compound & symmetry & system & method & density of states N(E) averaged over approximately E$_{F}$ ± 0.4 eV [states/eV per atom] \\
\hline
BaHg2 & Imma & neutral Hg vacancy, 24-atom cell & r2SCAN+SOC & 0.703 \\